Calculated properties

crystal	symmetry	case	functional	remark	result
(V_O + H) near the interface of monolayer MoS2 with an overlying amorphous SiO2 film	-	1.8 Å into the amorphous SiO2 from interface 1	HSE06+D3(BJ)	one site in one model; the passivant doesn't stay bonded at the defect	net magnetic moment (spin only) in charge state +2 1 μB; nearest-neighbor distance of the H atom, to S, charge state +2 1.379 Å; intrinsic atomic orbital charge, H atom, q = +2 0.09 e; Hirshfeld spin moment of the Mo atom carrying the most spin, charge state +2 0.65 μB
elemental rhodium	No. 225	randomly distributed Hf_Rh substitutional defects, 12.0 per 100 lattice sites, atoms at rest, averaged over directions	LDA + Kubo-Greenwood on PBEsol geometries	-	residual (zero-temperature) resistivity 38.1 micro-ohm cm; residual resistivity per unit defect concentration 3.2 μΩ cm per % of sites
nickel disilicide	No. 225	randomly distributed W_Ni substitutional defects, 5.8 per 100 lattice sites, or 17% of the Ni sites	DFT-PBEsol	-	crystallographic density D_x 5.60 g/cc; volumetric strain with respect to the ideal crystal with an equal number of sites (error bar of at least 0.5 percentage points) 3.5 %
reaction Zr(CH3O)(MeCp)* → Zr(CH3O)* + (MeCp)* on Si-terminated ZrSi2(021) (axes c < a < b)	-	-	harmonic transition-state theory on rev-vdW-DF2	this method missed its lab check on barriers; close to its periodic image, so may depend on the cell's size; the barrier may be too low, as DFT didn't follow the whole path; a much lower path may exist	log10 k_fwd (s⁻¹) at 200 °C -5.7; log10 k_fwd (s⁻¹) at 300 °C -2.3; log10 k_fwd (s⁻¹) at 400 °C 0.2; 300 °C reverse rate constant per site at unit coverages, log10(k/s⁻¹) 5.4
single interstitial Sb atom in a-Ti38B25N37	-	relaxed from the largest voids, mean over sites	DFT-r2SCAN	a learned potential made the glass	Bader charge of Sb at rest -0.16 e; Bader atomic volume of Sb in the relaxed resting position 24.1 Å^3; magnetic moment of Sb at rest 0 μB; nearest-neighbor distance of Sb in the relaxed structure 2.29 Å
a shorted capacitor of polar (Pca21) ZrO2 (001) between Ti-ended TiN(111) electrodes	-	8 cation planes thick, rock-salt TiN strained to fit the film, abrupt single-domain model, polarization counted from cubic fluorite, with 1/2 F added for each outermost cation at its top interface	r2SCAN+rVV10	not checked against measurements; a band edge is near the Fermi level in r2SCAN+rVV10, so carriers may spill into the film; electrons in the film probably pin an interface's barrier; such voltages were far off in lab checks, mostly with the wrong sign	built-in voltage V_bi (top minus bottom electron barrier, D = 0) 0.25 V
monoclinic hafnium(IV) oxide	-	Nb on the Hf site complexed with C on the O site (Nb_Hf–C_O), charge -2, spin 1/2, on the O site with 4 Hf at a mean 2.20 Å, about C1 symmetry, nucleus: Hf with 6 O at 2.08 to 2.29 Å and 1 C at 2.17 Å, 3.88 Å from the atom with the most spin	DFT-HSE06	hardly checked against measurements for such a metal; the isotropic part lacks core polarization	principal component of A(¹⁷⁷Hf) with the smallest absolute value 8.64 MHz; principal component of A(¹⁷⁷Hf) with the second-largest magnitude 9.07 MHz; principal component of A(¹⁷⁷Hf) with the largest absolute value 10.8 MHz
amorphous 1:3:2 indium-gallium-zinc oxide	-	O atom (bonded to 1 In, 2 Ga and 1 Zn; 3.98 Å from the defect) at interstitial H (charge -1; as a hydroxyl; nearest metals Ga at 2.4 Å, Zn at 2.5 Å, In at 2.6 Å, Zn at 2.8 Å and Zn at 2.8 Å)	LAK on r2SCAN geometries	such values missed their lab check; a learned potential made the glass; metals trap two of the electrons, and in HSE06 such forms are almost never as stable as charge +1	¹⁷O C_Q -1.00 MHz
amorphous 2:1:2 indium-gallium-zinc oxide	-	Zn atom (bonded to 4 O; 3.53 Å from the defect) at an O vacancy holding one H (charge -1; as H on metal; the missing O was bonded to 1 In, 1 Ga and 1 Zn; nearest metals Ga at 1.5 Å, Zn at 1.9 Å, In at 2.0 Å, Zn at 3.4 Å and Zn at 3.7 Å)	HSE06 on r2SCAN geometries	such values missed their lab check; a learned potential made the glass; it may ionize in a larger cell; metals trap two of the electrons, and in HSE06 such forms are almost never as stable as charge +1	QCC C_Q for Zn-67 21.5 MHz
W on Hf's site near the interface of amorphous HfO2 on monolayer WS2	-	2.3 Å into the amorphous HfO2 from interface 1, at a site bonded to 6 O	HSE06+D3(BJ)	one site in one model	net magnetic moment (spin only) in charge state +1 1 μB; nearest-neighbor distance of the W atom, to O, charge state +1 1.789 Å; intrinsic atomic orbital charge, W atom, q = +1 1.82 e; Hirshfeld spin moment of the W atom carrying the most spin, charge state +1 0.78 μB
ligand redistribution IrHF5(g) + SiH4(g) → IrH2F4(g) + SiH3F(g)	-	-	PW6B95-D3(BJ)//ωB97X-D3(BJ)	not checked against measurements; a species has a lower, rearranged form; strong spin-orbit coupling is left out	H(products) − H(reactants) at 298 K -260.8 kJ/mol
V_O + 2F defect close to the β-Ga2O3(-201)/amorphous Al2O3 interface	-	0.7 Å into the amorphous Al2O3 from interface 2	DFT-HSE06	one site in one model; a lower structure may be missing; includes a wider rearrangement of the stack; not checked against measurements	binding energy (positive if bound) relative to 2 free F atoms (Fermi level at the VBM of β-Ga2O3) 4.50 eV; binding energy (positive if bound) relative to 2 free F atoms (Fermi level at mid-gap of β-Ga2O3) 7.71 eV
TS geometry for migration of atomic oxygen into the RhAl(110) surface terminated by both Al and Rh	-	1.3 O atoms/nm², between its most stable site up to 2.15 Å deep and that 2.15 to 4.3 Å deep	rev-vdW-DF2	-	maximum displacement of the host atoms 0.33 Å; energy cost of distorting the host lattice 1.57 eV
gas-phase proton-transfer reaction RhF6 + CH3CH2OH → Rh(CH3CH2O)F5 + HF	-	-	transition-state theory with Eckart tunneling on r2SCAN-D4//ωB97X-D3(BJ)	the same calculation in ωB97M-V missed its lab check on rates; in ωB97M-V at 300 °C it's limited by collisions, so only an upper bound; needs a change of spin, so may be far slower; overstated, as the saddle lies below the reactants	base-10 logarithm of the bimolecular rate constant in cm³/(molecule·s) at 100 °C for the quartet pathway in the high-pressure limit -16.5; base-10 logarithm of the bimolecular rate constant in cm³/(molecule·s) at 200 °C for the quartet pathway in the high-pressure limit -15.6; base-10 logarithm of the bimolecular rate constant in cm³/(molecule·s) at 300 °C for the quartet pathway in the high-pressure limit -15.0; base-10 logarithm of the bimolecular rate constant in cm³/(molecule·s) at 400 °C for the quartet pathway in the high-pressure limit -14.6
gaseous GeH3(OMe)	-	name: methoxygermane	binary-encounter-Bethe (BEB) theory on G0W0 levels//ωB97X-D3(BJ)	not checked against measurements	Maxwellian-averaged ionization rate coefficient at an electron temperature of 2 eV 1.6e-16 m³/s; Maxwellian-averaged ionization rate coefficient at an electron temperature of 3 eV 1.5e-15 m³/s; Maxwellian-averaged ionization rate coefficient at an electron temperature of 5 eV 1.1e-14 m³/s; Maxwellian-averaged ionization rate coefficient at an electron temperature of 10 eV 6.3e-14 m³/s
Si(100) 2×1 with both atoms of every dimer bearing one I	-	etch step (*Si)2(*SiI)SiI + Br(g) → (*Si)2SiIBr + *SiI• (Br• breaking the Si-Si dimer bond), 1.18 nm² cell	transition-state theory on RPBE//r2SCAN+rVV10	r2SCAN+rVV10 missed its lab check on barriers; includes the strain of a crowded layer; semilocal DFT tends to lower or remove radicals' barriers; without the halogen atom's spin-orbit coupling	log10 of the rate of passing over the activation barrier in s⁻¹ per available site, gas reactant at 1 Torr, 250 °C -6.7; log10 of the rate of passing over the activation barrier in s⁻¹ per available site, gas reactant at 1 Torr, 600 °C -2.6
fivefold-coordinated site on the α-AlF3 (01-12) surface	-	ligand transfer F* + AlH(CH3)2 → H* + AlF(CH3)2, which hands H to a top Al atom (originally bonded to 5 F), 1.92 nm² cell	r2SCAN+rVV10	the saddle may be that of another motion	interatomic H-Al distance in the activated complex (bond made by the reaction) 3.30 Å; interatomic Al-F distance in the activated complex (bond made by the reaction) 3.51 Å; r(Al-H) at the TS, bond broken 1.72 Å; F-Al interatomic distance at the saddle point, shorter of two bonds the reaction breaks 1.65 Å; r‡(F-Al), longer of two cleaved bonds 3.06 Å; lower-bound estimate of the imaginary harmonic frequency at the transition state 72 cm⁻¹
reaction AlH3(N(CH3)3)* → AlH2(N(CH3)3)* + H* on Al/Co-terminated CoAl(110) precovered with 6.6 Cl per nm²	-	0.91 nm² cell	harmonic transition-state theory on r2SCAN+rVV10//rev-vdW-DF2	the same calculation in rev-vdW-DF2 missed its lab check on clean surfaces' barriers; the layer rearranges into a higher form than its reference, and a lower one may exist; the energy of spin polarization is rev-vdW-DF2's; the slab's lower magnetic state isn't used; may be too fast, as any rise to the separated fragments isn't counted	log10 k_fwd (s⁻¹) at 200 °C 11.9; log10 k_fwd (s⁻¹) at 300 °C 12.2; log10 k_fwd (s⁻¹) at 400 °C 12.3
scission of surface-bound Si(CH3)3(OH) into surface-bound Si(CH3)3 and OH on W(110)	-	-	harmonic transition-state theory on r2SCAN+rVV10//rev-vdW-DF2	the same calculation in rev-vdW-DF2 missed its lab check on barriers	log10 k_fwd (s⁻¹) at 200 °C 5.6; log10 k_fwd (s⁻¹) at 300 °C 6.6; log10 k_fwd (s⁻¹) at 400 °C 7.3; 300 °C reverse rate constant per site at unit coverages, log10(k/s⁻¹) 0.3; log10 of the reaction probability per incident gas molecule at 300 °C -0.3
amorphous Ga-Zn oxide (Ga:Zn = 1:1)	-	O atom (bonded to 2 Ga and 1 Zn; 3.61 Å from the defect) at an O vacancy with one H 2.4 Å away (charge -1; as H on metal; the missing O was bonded to 1 Ga and 2 Zn; the metals nearest to the vacant site are Ga at 1.4 Å, Zn at 1.6 Å, Zn at 1.7 Å, Ga at 3.3 Å and Ga at 3.4 Å)	HSE06 on r2SCAN geometries	such values missed their lab check; a learned potential made the glass; metals trap two of the electrons	¹⁷O C_Q 5.53 MHz
the reaction Al(N(CH3)2)3Cl* → Al(N(CH3)2)2Cl* + N(CH3)2* on Al-terminated Ni2Al3(10-11)	-	-	rev-vdW-DF2	-	Al-N separation at the saddle point for the dissociating bond 2.97 Å; modulus of the imaginary harmonic frequency of the transition structure on a rigid slab 96 cm⁻¹; net Bader charge of the adsorbate at the transition state -1.81 e; zero-point energy contribution to the forward activation barrier -0.09 eV
ditantalum silicide	No. 140	free-standing (110) nanofilm (thickness 1.16 nm), 11 atomic layers, both faces Ta-terminated and cut 0.75 Å above the next Si layer	RPBE on rescaled r2SCAN geometries	not checked against measurements	per-atom excess energy E_exc vs. bulk (0 K, extra atoms vs. diamond Si) 0.313 eV atom⁻¹; 0 K surface excess energy per nominal area with a diamond-cubic silicon reservoir for off-stoichiometric atoms 1.79 J/m^2
ZrSiO4	I41/amd	Pd on Si's site	DFT-HSE06	-	highest thermodynamically stable charge state 1 e; lowest charge state that is stable -4 e
β-Si3N4	P63/m	Hg on Si's site, charge -3, spin 1/2, about Cs symmetry, nucleus: N with 3 Si at 1.74 to 1.75 Å, 3.33 Å from the atom with the most spin, mean of 2 alike	DFT-HSE06	this charge is never the stable one	PAW-sphere p spin population of the atom 0.010 electrons